1. 2L MoGe2N4 (parallel, AbBcBbA BcCaCcB), stacking written from the bottom layer up, anion sites capitalized: optB86b-vdW (remark: not checked against measurements) interlayer spacing between the facing atomic planes 2.858 Å, electrostatic potential step (vacuum above minus below) 112.6 mV, interlayer shear mode of rigid layers 16.6 cm-1, interlayer breathing mode of rigid layers 28.0 cm-1, mean electrostatic potential at the upper layer's atoms minus the lower's 110.9 mV
2. a parallel bilayer of CdCl2 in AbC AbC stacking, sites lettered from the bottom, anions in capitals: r²SCAN+rVV10 interlayer spacing between the facing atomic planes 2.980 Å, interlayer shear mode of rigid layers 16.4 cm-1, interlayer breathing mode of rigid layers 31.4 cm-1
3. bilayer of α-In2Se3-type Ga2Te3 (fourfold side up) on α-In2Se3-type Ga2Te3 (fourfold side down) midway between AbBcA BcAaB and AbBcA CaBbC stacking, stacking written from the bottom layer up, anion sites capitalized: LDA (remark: not checked against measurements; rough, as the gap is nearly or fully closed; a layer's own planes slip at some shifts, so it may keep its form only by symmetry) interlayer spacing between the facing atomic planes 2.663 Å
4. a parallel bilayer of GaS in AbbA BccB stacking, at -2% biaxial strain, sites lettered from the bottom, anions in capitals: LDA (remark: not checked against measurements) interlayer spacing between the facing atomic planes 3.049 Å, electrostatic potential step (vacuum above minus below) -24.9 mV, interlayer shear mode of rigid layers 16.0 cm-1, interlayer breathing mode of rigid layers 29.0 cm-1, mean electrostatic potential at the upper layer's atoms minus the lower's -24.7 mV
5. 2L MoSi2N4 (parallel, AbBcBbA BcCaCcB), εxx = εyy = +2%, atomic planes listed from the bottom, A/B/C for anions and a/b/c for cations: rev-vdW-DF2 (remark: not checked against measurements) interlayer spacing between the facing atomic planes 2.987 Å, electrostatic potential step (vacuum above minus below) 169.4 mV, interlayer shear mode of rigid layers 18.8 cm-1, interlayer breathing mode of rigid layers 32.7 cm-1, mean electrostatic potential at the upper layer's atoms minus the lower's 165.8 mV
6. bilayer of GaSe-type GaInS2 (S-In-Ga-S from the bottom) on GaSe-type GaInS2 (S-Ga-In-S from the bottom) in AbbA BccB stacking, stacking written from the bottom layer up, anion sites capitalized: LDA (remark: not checked against measurements) interlayer spacing between the facing atomic planes 2.877 Å, electrostatic potential step (vacuum above minus below) -8.3 mV, interlayer shear mode of rigid layers 15.6 cm-1, interlayer breathing mode of rigid layers 28.2 cm-1, mean electrostatic potential at the upper layer's atoms minus the lower's -8.9 mV
7. bilayer of GaSe-type Ga2SSe (S-Ga-Ga-Se from the bottom) in AbbA BccB stacking, stacking written from the bottom layer up, anion sites capitalized: LDA (remark: not checked against measurements) interlayer spacing between the facing atomic planes 3.042 Å, electrostatic potential step (vacuum above minus below) 384.8 mV, interlayer shear mode of rigid layers 15.9 cm-1, interlayer breathing mode of rigid layers 27.1 cm-1
8. two-layer ZrSSe on ZrSe2 heterostructure in the AbC AcB stacking, with S-Zr-Se sequence from the bottom in the top layer, stacking sequence read from the bottom up, capital letters denote anions, lattice-matched by strain: optB86b-vdW (remark: not checked against measurements; sensitive to the choice of valence shells) interlayer spacing between the facing atomic planes 3.034 Å
9. HfSSe-on-GaSe bilayer, AbbA BaC stacked, with the HfSSe layer ordered Se-Hf-S upward, stacking sequence read from the bottom up, capital letters denote anions, lattice-matched by strain: r²SCAN+rVV10 (remark: not checked against measurements) interlayer spacing between the facing atomic planes 3.297 Å, electrostatic potential step (vacuum above minus below) 57.0 mV, interlayer shear mode of rigid layers 11.4 cm-1, interlayer breathing mode of rigid layers 26.1 cm-1, electron transfer from the lower layer to the upper 0.38 ×10¹² cm⁻²
10. SnSSe/ZrS2 van der Waals bilayer in AbC AbC stacking, upper SnSSe layer with S facing ZrS2, Se facing vacuum and Sn in between, stacking sequence read from the bottom up, capital letters denote anions, lattice-matched by strain: optB86b-vdW (remark: not checked against measurements; sensitive to the choice of valence shells) interlayer spacing between the facing atomic planes 2.907 Å
11. heterobilayer of parallel GaSe-type InS stacked on ZrSe2 in the AbC AbbA configuration, stacking sequence read from the bottom up, capital letters denote anions, lattice-matched by strain: LDA (remark: not checked against measurements) interlayer spacing between the facing atomic planes 2.777 Å, electrostatic potential step (vacuum above minus below) -11.1 mV, interlayer shear mode of rigid layers 18.7 cm-1, interlayer breathing mode of rigid layers 32.2 cm-1
12. bilayer of BiTeBr (Te-Bi-Br from the bottom) on BiTeBr (Br-Bi-Te from the bottom) in AcB CbA stacking, stacking written from the bottom layer up, anion sites capitalized: LDA (remark: not checked against measurements) interlayer spacing between the facing atomic planes 3.088 Å, interlayer shear mode of rigid layers 11.9 cm-1, interlayer breathing mode of rigid layers 26.0 cm-1
13. bilayer of SnSSe (S-Sn-Se from the bottom) on SnSSe (Se-Sn-S from the bottom) in AcB CbA stacking, stacking written from the bottom layer up, anion sites capitalized: optB86b-vdW (remark: not checked against measurements; sensitive to the choice of valence shells) interlayer spacing between the facing atomic planes 3.010 Å
14. parallel bilayer of CdI2-type ZnCl2 on GaS in AbbA BcA stacking, stacking sequence read from the bottom up, capital letters denote anions, lattice-matched by strain: LDA (remark: not checked against measurements) interlayer spacing between the facing atomic planes 3.025 Å, electrostatic potential step (vacuum above minus below) 90.2 mV, interlayer shear mode of rigid layers 16.5 cm-1, interlayer breathing mode of rigid layers 33.0 cm-1
15. a bilayer of GaSe-type GaInTe2 (Te-Ga-In-Te from the bottom) in AbbA BaaB stacking, sites lettered from the bottom, anions in capitals: r²SCAN+rVV10 interlayer spacing between the facing atomic planes 3.495 Å, interlayer shear mode of rigid layers 11.2 cm-1, interlayer breathing mode of rigid layers 20.6 cm-1
16. parallel bilayer of H-WTe2 on GaS in AbbA BcB stacking, stacking sequence read from the bottom up, capital letters denote anions, lattice-matched by strain: LDA (remark: not checked against measurements) interlayer spacing between the facing atomic planes 3.271 Å, electrostatic potential step (vacuum above minus below) -18.0 mV, interlayer shear mode of rigid layers 13.4 cm-1, interlayer breathing mode of rigid layers 25.0 cm-1
17. SnSSe-on-GaSe bilayer, AbbA BaC stacked, with the SnSSe layer ordered Se-Sn-S upward, stacking sequence read from the bottom up, capital letters denote anions, lattice-matched by strain: r²SCAN+rVV10 (remark: not checked against measurements) interlayer spacing between the facing atomic planes 3.259 Å, electrostatic potential step (vacuum above minus below) -358.7 mV, interlayer shear mode of rigid layers 14.1 cm-1, interlayer breathing mode of rigid layers 26.9 cm-1, electron transfer from the lower layer to the upper 1.87 ×10¹² cm⁻²
18. antiparallel stack of one upper MgCl2 layer and one lower GaS layer with the AbbA BaC stacking pattern, stacking sequence read from the bottom up, capital letters denote anions, lattice-matched by strain: LDA (remark: not checked against measurements) interlayer spacing between the facing atomic planes 3.045 Å, electrostatic potential step (vacuum above minus below) 103.9 mV, interlayer shear mode of rigid layers 18.0 cm-1, interlayer breathing mode of rigid layers 37.3 cm-1
19. an antiparallel bilayer of CdCl2 on SnSe2 in AbC AcB stacking, sites lettered from the bottom, anions in capitals, strained to a common lattice: LDA (remark: not checked against measurements) interlayer spacing between the facing atomic planes 2.954 Å, electrostatic potential step (vacuum above minus below) 106.1 mV, interlayer shear mode of rigid layers 15.4 cm-1, interlayer breathing mode of rigid layers 29.6 cm-1
20. parallel two-layer stack with GaSe (AbbA) below and MgBr2 (BcA) above, stacking sequence read from the bottom up, capital letters denote anions, lattice-matched by strain: r²SCAN+rVV10 (remark: not checked against measurements) interlayer spacing between the facing atomic planes 3.331 Å, electrostatic potential step (vacuum above minus below) 102.9 mV, interlayer shear mode of rigid layers 13.5 cm-1, interlayer breathing mode of rigid layers 27.9 cm-1, electron transfer from the lower layer to the upper -2.37 ×10¹² cm⁻²